Pb2CaTeO6 (#14)
functional: DFT-HSE06
computed bandgap energy: 4.14 eV

OsCuF6 (#2)
functional: DFT-HSE06
formation enthalpy: -1.82 eV per atom